DFT results

Sr2CaBN3 (space group P4/mmm, no. 123)
functional: DFT (LDA)
mean electron effective mass: 0.29 m_e

Li2SrPH (space group Cmcm, no. 63)
functional: vdW-DF-cx
mean electron effective mass: 0.80 m_e

Fr2ScAgCl6 (space group Fm-3m, no. 225)
functional: r²SCAN+SOC
remark: doubtful
mean electron effective mass: 1.08 m_e

Ag3VS3Se (space group R3m)
functional: SCAN
remark: doubtful
mean electron effective mass: 4.10 m_e

In5Ga3Te4Se4 (space group Cm, no. 8), 2D sheet, 1L nanosheet
functional: r²SCAN+D3(BJ)
mean electron effective mass: 0.32 m_e

Ba3SrTaNbO9 (space group P3m1, no. 156)
functional: vdW-DF-C09
remark: doubtful: the result may have an error that comes from the set-up or the analysis
mean electron effective mass: 0.74 m_e

Zr4SO3H4Br4 (space group R3m)
functional: r²SCAN+D3(BJ)
mean electron effective mass: 1.74 m_e

PtPdS4 (space group C2/m, no. 12)
functional: OFR2
remark: doubtful
mean electron effective mass: 0.54 m_e

Ga2SeS (space group P2/m, no. 10), 2D sheet, 1L nanosheet
functional: r²SCAN+D3(BJ)
mean electron effective mass: 0.22 m_e

SnSi2N4 (space group P21/m, no. 11)
functional: DFT (PBEsol)
mean electron effective mass: 0.40 m_e

MgHgSe2 (space group C2/c, no. 15)
functional: DFT (PBEsol)
mean electron effective mass: 0.26 m_e

Sn3Si3N8 (space group Imm2)
functional: GLLB-SC
mean electron effective mass: 0.26 m_e

Cs2GeF2Br2Cl2 (space group Fmmm, no. 69)
functional: DFT (r2SCAN)
mean electron effective mass: 0.69 m_e

Ca4Cd2AsPSb2 (space group Cm, no. 8)
functional: DFT (r2SCAN)
remark: doubtful
mean electron effective mass: 0.18 m_e

ScBiSe3 (space group P21/m, no. 11)
functional: DFT (LDA)
mean electron effective mass: 0.61 m_e

CaMgMo2O8 (space group P422, no. 89)
functional: hybrid DFT (HSE06)
mean electron effective mass: 1.76 m_e

CsAgS3 (space group C2/c)
functional: DFT (PBEsol)
mean electron effective mass: 0.42 m_e

PtSnS (space group Pca21, no. 29)
functional: DFT (r2SCAN)
mean electron effective mass: 0.22 m_e

CsKSiF6 (space group F-43m, no. 216)
functional: DFT (LDA)
mean electron effective mass: 0.56 m_e

ScSb5Se3Te6 (space group Cm, no. 8)
functional: rVV10
mean electron effective mass: 0.33 m_e

Cu2ZnGa2Se3S2 (space group Cm, no. 8)
functional: DFT (r2SCAN)
mean electron effective mass: 0.12 m_e

SnGeS2Se2 (space group P222, no. 16)
functional: r²SCAN+D3(BJ)
mean electron effective mass: 0.58 m_e

Cs2PdH4 (space group P42/mnm)
functional: hybrid DFT (HSE06)
mean electron effective mass: 1.13 m_e

Sn5CdTeSe5 (space group Cm, no. 8)
functional: DFT (r2SCAN)
mean electron effective mass: 0.20 m_e